Simulation summary

When Mg-doped monoclinic HfO₂ (P21/c) with Mg on 3.12% of cation sites and charge-compensating vacancies on 1.56% of O sites (clamped to the polar phase's (111) plane at 0% biaxial strain, in its own lowest orientation, one quasi-random Hf31MgO63 cell) is calculated with LDA (remark: not checked against measurements; the monoclinic phase is strongly distorted), the average low-frequency dielectric constant at constant strain is 23.5, the clamped static ε_⊥, with the long axis at approx. 55° and the twofold axis at approx. 55° to the film normal and the normal within its acute angle is 19.9, the average high-frequency dielectric constant ε_∞ is 4.89, the minimum principal static dielectric constant (clamped, constant strain) is 15.5, the middle eigenvalue of the static dielectric tensor at fixed strain is 21.3 and the highest principal static k value at fixed strain is 33.6.

We ran LDA on polar o-Hf₀.₅Zr₀.₅O₂ with 6.25% of the cations replaced by Ce ((001) film at +3% biaxial strain, one quasi-random Hf15Zr15Ce2O64 cell) (remark: not checked against measurements) and found that its average low-frequency dielectric constant at constant strain is 27.7, its ε_zz^S (static, z along the film normal) is 27.6, its average high-frequency dielectric constant ε_∞ is 5.51, its static k value along the long a-axis at fixed strain is 23.2, its clamped static relative permittivity along b is 32.3 and its static k value along the polar c axis at fixed strain is 27.6.

We ran LDA on the monoclinic P21/c polymorph of ZrO₂ doped with strontium (6.25% of metal sites, each cation plane normal to the polar phase's b axis filled before the adjacent one is started) and compensated by oxygen vacancies (3.12% of oxygen sites) (stress-free, Zr30Sr2O62 cell) and found that its average low-frequency dielectric constant at constant strain is 19.5, its minimum principal static dielectric constant (clamped, constant strain) is 16.2, its middle eigenvalue of the static dielectric tensor at fixed strain is 20.6 and its highest principal static k value at fixed strain is 21.6.

When MgO (halite structure) ((111) film at +1% biaxial strain, space group R-3m, pseudocubic axes a ≤ b ≤ c, single domain at 0 K and fixed strain) is calculated with r2SCAN+rVV10 with PBEsol's Born charges and ε∞ (remark: not checked against measurements; r2SCAN+rVV10 misses the rise in permittivity seen in real (Be,Mg)O films), the mean zero-frequency dielectric permittivity ε(0) is 9.91, the static ε_r perpendicular to the film surface is 9.88, the ε_a(0) is 9.91, the static permittivity in the b direction is 9.91 and the static relative permittivity along the c axis is 9.91.

We ran LDA on RP-phase Ca₂TiO₄ ((001) film at +2% biaxial strain, space group P42/ncm, the ideal Ruddlesden-Popper cell's axes a ≤ b, single domain at 0 K and fixed strain) (remark: the same calculation in r2SCAN+rVV10 missed its lab check) and found that its mean zero-frequency dielectric permittivity ε(0) is 66.9, its static ε_r perpendicular to the film surface is 17.4, its ε_a(0) is 91.7, its static permittivity in the b direction is 91.7 and its static relative permittivity along the c axis is 17.4.

When rutile-phase TiO₂ with 7 substitutional Ge on the Ti sublattice per 8-formula-unit supercell (one quasi-random cell, stress-free, space group Immm, the ideal rutile cell's axes a ≤ b, single domain at 0 K and fixed strain) is calculated with LDA (remark: the same calculation in r2SCAN+rVV10 missed its lab check; undoped rutile TiO2 comes out much too soft), the mean zero-frequency dielectric permittivity ε(0) is 17.9, the ε_a(0) is 19.9, the static permittivity in the b direction is 19.9 and the static relative permittivity along the c axis is 13.9.

When polar Pca2₁ Hf₀.₅Zr₀.₅O₂ with cation-site fractions of 12.5% Y and 12.5% Nb (stress-free, one quasi-random Hf12Zr12Y4Nb4O64 cell) is calculated with LDA, the average low-frequency dielectric constant at constant strain is 24.8, the static k value along the long a-axis at fixed strain is 21.8, the clamped static relative permittivity along b is 27.3 and the static k value along the polar c axis at fixed strain is 25.3.

When polar Pca2₁ ZrO₂ with cation-site fractions of 9.38% Y and 9.38% V (stress-free, one quasi-random Zr26Y3V3O64 cell) is calculated with HSE06 (remark: the polar phase is strongly distorted), the average low-frequency dielectric constant at constant strain is 34.0, the static k value along the long a-axis at fixed strain is 25.3, the clamped static relative permittivity along b is 34.1 and the static k value along the polar c axis at fixed strain is 42.4.

We ran PBEsol on monoclinic (P21/c) ZrO2 with Al on 6.25% of the cation sites, Gd on 6.25% of the cation sites and compensating vacancies on 3.12% of the O sites (stress-free, one quasi-random Zr28Al2Gd2O62 cell) and found that its average low-frequency dielectric constant at constant strain is 20.5, its minimum principal static dielectric constant (clamped, constant strain) is 18.2, its middle eigenvalue of the static dielectric tensor at fixed strain is 20.8 and its highest principal static k value at fixed strain is 22.7.

We ran LDA on the perovskite polymorph of LaAlO₃ ((001) film at -3% biaxial strain, space group I4/mcm, pseudocubic axes a ≤ b, single domain at 0 K and fixed strain) (remark: not checked against measurements) and found that its mean zero-frequency dielectric permittivity ε(0) is 22.2, its static ε_r perpendicular to the film surface is 28.0, its ε_a(0) is 19.4, its static permittivity in the b direction is 19.4 and its static relative permittivity along the c axis is 28.0.

When perovskite SrTiO3 with 1 La for Sr and 1 Al for Ti in 4 formula units (lowest arrangement found, (001) film at +2% biaxial strain, space group P1, pseudocubic axes a ≤ b, single domain at 0 K and fixed strain) is calculated with r2SCAN+rVV10 with PBEsol's Born charges and ε∞ (remark: this method missed its lab check; functionals disagree on how polar it is; for one orientation of the dopants; the cell is polar, so this may be a frozen ferroelectric's response; omits the quantum motion that keeps real SrTiO3 non-polar), the mean zero-frequency dielectric permittivity ε(0) is 141, the static ε_r perpendicular to the film surface is 51.5, the ε_a(0) is 146, the static permittivity in the b direction is 227 and the static relative permittivity along the c axis is 51.5.

We ran PBEsol on rutile TiO2 with 4 Al for Ti and 4 Sb for Ti in 8 formula units (lowest arrangement found, stress-free, space group P-421m, the ideal rutile cell's axes a ≤ b, single domain at 0 K and fixed strain) (remark: the same calculation in r2SCAN+rVV10 missed its lab check; undoped rutile TiO2 comes out much too soft) and found that its mean zero-frequency dielectric permittivity ε(0) is 11.4, its ε_a(0) is 12.3, its static permittivity in the b direction is 12.3 and its static relative permittivity along the c axis is 9.65.

When monoclinic (P21/c) HfO2 with Si on 6.25% of the cation sites (clamped to the polar phase's (111) plane at -2% biaxial strain, in its own lowest orientation, one quasi-random Hf30Si2O64 cell) is calculated with r2SCAN+rVV10 (remark: not checked against measurements; the monoclinic phase is strongly distorted), the average low-frequency dielectric constant at constant strain is 20.6, the clamped static ε_⊥, with the long axis at approx. 55° and the twofold axis at approx. 55° to the film normal and the normal within its acute angle is 18.9, the average high-frequency dielectric constant ε_∞ is 4.50, the minimum principal static dielectric constant (clamped, constant strain) is 14.8, the middle eigenvalue of the static dielectric tensor at fixed strain is 20.3 and the highest principal static k value at fixed strain is 26.9.

When Ga-doped monoclinic Hf₀.₅Zr₀.₅O₂ (P21/c) with Ga on 12.5% of cation sites and charge-compensating vacancies on 3.12% of O sites (clamped to the polar phase's (111) plane at -2% biaxial strain, in its own lowest orientation, one quasi-random Hf14Zr14Ga4O62 cell) is calculated with r²SCAN (remark: not checked against measurements), the average low-frequency dielectric constant at constant strain is 20.2, the clamped static ε_⊥, with the long axis at approx. 55° and the twofold axis at approx. 55° to the film normal and the normal within its acute angle is 20.4, the average high-frequency dielectric constant ε_∞ is 4.58, the minimum principal static dielectric constant (clamped, constant strain) is 15.9, the middle eigenvalue of the static dielectric tensor at fixed strain is 20.2 and the highest principal static k value at fixed strain is 24.7.

When Sn:HfO₂, tetragonal P42/nmc, 6.25% cation-site substitution with 1.56% O-site vacancies that are not charge-compensated (stress-free, one quasi-random Hf30Sn2O63 cell) is calculated with r2SCAN+rVV10 (remark: this method missed its lab check; the tetragonal cell is distorted, and is tetragonal only on average), the average low-frequency dielectric constant at constant strain is 35.9, the minimum principal static dielectric constant (clamped, constant strain) is 18.9, the middle eigenvalue of the static dielectric tensor at fixed strain is 42.0 and the highest principal static k value at fixed strain is 46.8.

We ran HSE06 on ZrO₂ with the monoclinic P21/c structure and dual cation substitution by Sc (3.12%) and Ta (3.12%) (stress-free, one quasi-random Zr30ScTaO64 cell) and found that its average low-frequency dielectric constant at constant strain is 19.4, its minimum principal static dielectric constant (clamped, constant strain) is 16.3, its middle eigenvalue of the static dielectric tensor at fixed strain is 20.1 and its highest principal static k value at fixed strain is 21.8.